Simulation summary

formula; space group; system; functional; result
molybdic anhydride; -; nanosheet, biaxial strain ε∥ = +2%; HSE06@PBE; calculated smallest direct gap 4.709 eV
Ge3Si3N8; Imm2; +1.5% shear strain between [001] and [010]; PET-OMAD-S (machine-learned potential); "energy relative to the unstrained cell 1.675 meV/atom; shear stress 3.928 GPa"
ordered Hf0.5Ti0.5C; No. 59; -; GGA-PBEsol; formation energy -0.9 eV per atom
BTaC2; No. 186; -; GGA-PBE; electron effective mass 0.10 electron masses